First-principles data

## Hf₂CrN₃ (space group #12), atomic ordering with Immm symmetry
LDA results
remark: doubtful: it includes the strain energy of another functional's geometry
energy relative to the C2/c order: -16.61 meV/atom